Computed values

We ran r²SCAN with spin–orbit coupling on Ba2CeF8 (space group C2/m) and found that its valence spin splitting is 0.00 meV, its valence spin splitting coefficient α is 0.00 eV Å, its conduction spin splitting is 0.00 meV and its conduction spin splitting coefficient α is 0.00 eV Å.
We ran r²SCAN with spin–orbit coupling on CuNbO3 (space group P-1) and found that its valence spin splitting is 0.00 meV, its valence spin splitting coefficient α is 0.00 eV Å, its conduction spin splitting is 0.00 meV and its conduction spin splitting coefficient α is 0.00 eV Å.
When AsS2 (space group P-1) is calculated with r²SCAN with spin–orbit coupling, the valence spin splitting is 0.00 meV, the valence spin splitting coefficient α is 0.00 eV Å, the conduction spin splitting is 0.00 meV and the conduction spin splitting coefficient α is 0.00 eV Å.
When KC4O2F2 (space group P2/c) is calculated with r²SCAN with spin–orbit coupling, the valence spin splitting is 0.00 meV, the valence spin splitting coefficient α is 0.00 eV Å, the conduction spin splitting is 0.00 meV and the conduction spin splitting coefficient α is 0.00 eV Å.
When C22H18Ag4N4O8 (space group P-1) is calculated with r²SCAN with spin–orbit coupling, the valence spin splitting is 0.00 meV, the valence spin splitting coefficient α is 0.00 eV Å, the conduction spin splitting is 0.00 meV and the conduction spin splitting coefficient α is 0.00 eV Å.
When C10H12O3 (space group P-1) is calculated with r²SCAN with spin–orbit coupling, the valence spin splitting is 0.00 meV, the valence spin splitting coefficient α is 0.00 eV Å, the conduction spin splitting is 0.00 meV and the conduction spin splitting coefficient α is 0.00 eV Å.
We ran r²SCAN with spin–orbit coupling on RbLiCeBr6 (space group P-31c) and found that its valence spin splitting is 0.00 meV, its valence spin splitting coefficient α is 0.00 eV Å, its conduction spin splitting is 0.00 meV and its conduction spin splitting coefficient α is 0.00 eV Å.
We ran r²SCAN with spin–orbit coupling on lutetium oxyhydride (space group F-43m) and found that its valence spin splitting is 14 meV and its conduction spin splitting is 2 meV.
We ran r²SCAN with spin–orbit coupling on La4AuO4I3 (space group Amm2) and found that its valence spin splitting is 29 meV, its conduction spin splitting is 8 meV and its conduction spin splitting coefficient α is 0.27 eV Å.
When C12H8O3 (space group P-1) is calculated with r²SCAN with spin–orbit coupling, the valence spin splitting is 0.00 meV, the valence spin splitting coefficient α is 0.00 eV Å, the conduction spin splitting is 0.00 meV and the conduction spin splitting coefficient α is 0.00 eV Å.
When Li2BaSbH (space group Cmcm) is calculated with r²SCAN with spin–orbit coupling, the valence spin splitting is 0.00 meV, the valence spin splitting coefficient α is 0.00 eV Å, the conduction spin splitting is 0.00 meV and the conduction spin splitting coefficient α is 0.00 eV Å.
We ran r²SCAN with spin–orbit coupling on KIBr6 (space group P1) and found that its valence spin splitting is 0.00 meV, its valence spin splitting coefficient α is 0.05 eV Å, its conduction spin splitting is 8 meV and its conduction spin splitting coefficient α is 0.17 eV Å.
When Ca2PbTeO6 (space group R3) is calculated with r²SCAN with spin–orbit coupling, the valence spin splitting is 3 meV, the conduction spin splitting is 14 meV and the conduction spin splitting coefficient α is 0.26 eV Å.
When Cs3KHg2F8 (space group P-3m1) is calculated with r²SCAN with spin–orbit coupling, the valence spin splitting is 0.00 meV, the valence spin splitting coefficient α is 0.00 eV Å, the conduction spin splitting is 0.00 meV and the conduction spin splitting coefficient α is 0.00 eV Å.
We ran r²SCAN with spin–orbit coupling on sodium orthothiosilicate (space group P-421c) and found that its valence spin splitting is 0.00 meV and its conduction spin splitting is 0.00 meV.
We ran r²SCAN with spin–orbit coupling on K2Pb2S3 (space group I213) and found that its valence spin splitting is 140 meV, its conduction spin splitting is 68 meV and its conduction spin splitting coefficient α is 0.78 eV Å.